DFT results

Ti2TaSn (space group Cmcm), (110) surface
functional: r²SCAN
specific surface energy: 1.62 J m⁻²

Cd3Te2Se (010) (space group Imm2)
functional: r2SCAN+rVV10
specific surface energy: 0.37 J m⁻²